1. indium gallium aluminum phosphide InGa2Al3P6 [Pm]: GLLB-SC harmonic mean of the directional hole effective masses 0.336 mₑ
2. AgBiBr5Cs2I [I4mm], at 6 GPa: SCAN harmonic mean of the directional hole effective masses 0.235 mₑ
3. hafnium titanium oxide HfTiO4 [I-4m2], +1.2% biaxial strain in the (001) plane: GGA-PBEsol harmonic mean of the directional hole effective masses 2.250 mₑ, strain-induced change in total energy 3.095 meV atom⁻¹, average in-plane stress (σ_xx + σ_yy)/2 (tensile > 0) 3.448 GPa
4. GeO4Si [P-6m2], on the lattice of HfSiO4: r2SCAN meta-GGA (remark: doubtful) harmonic mean of the directional hole effective masses 2.092 mₑ
5. cadmium zinc telluride Cd2ZnTe3 [Cm], +1% uniaxial strain along [001], other dimensions held: mBJ harmonic mean of the directional hole effective masses 0.326 mₑ
6. hafnium zirconium oxide HfZrO4 [I41/a], +1% uniaxial strain along [001]: GGA-PBE (remark: doubtful) harmonic mean of the directional hole effective masses 1.311 mₑ
7. Ge2Sc2SeTe4 [Cm]: DFT-LDA harmonic mean of the directional hole effective masses 0.144 mₑ
8. O6Rb2SSeZn [R-3m]: GGA-PBEsol (remark: doubtful) harmonic mean of the directional hole effective masses 8.302 mₑ
9. KScHf2O6 [Pmm2]: r2SCAN meta-GGA (remark: doubtful) harmonic mean of the directional hole effective masses 2.202 mₑ
10. BaCaTi2O6 [Fm-3m], +1.5% biaxial strain in the (111) plane, other dimensions held: r2SCAN meta-GGA (remark: doubtful: the result may have an error that comes from the set-up or the analysis) harmonic mean of the directional hole effective masses 1.251 mₑ
11. GeMgO6Sn2 [R3]: mBJ harmonic mean of the directional hole effective masses 2.165 mₑ
12. HfLaNaO6Sn [F-43m]: r2SCAN meta-GGA (remark: doubtful) harmonic mean of the directional hole effective masses 1.401 mₑ
13. zinc-blende GaP, +2% uniaxial strain along [110], other dimensions held: GGA-PBEsol harmonic mean of the directional hole effective masses 0.203 mₑ, strain-induced change in total energy 3.965 meV atom⁻¹, applied uniaxial stress (σ > 0 for tension) 3.132 GPa [experiment: unstrained GaP (sphalerite, F-43m): hole mass = 0.67 m_e]
14. barium calcium oxide Ba4CaO5 [I4/mmm], +1.6% biaxial strain in the (100) plane, other dimensions held: GGA-PBE harmonic mean of the directional hole effective masses 1.128 mₑ, strain-induced change in total energy 4.210 meV atom⁻¹, average in-plane stress (σ_xx + σ_yy)/2 (tensile > 0) 2.097 GPa
15. lithium bismuth oxide Li3BiO4 [Pmn21]: TPSS harmonic mean of the directional hole effective masses 1.107 mₑ
16. antifluorite Cl6K2Sn: GGA-PBEsol (remark: doubtful) harmonic mean of the directional hole effective masses 1.340 mₑ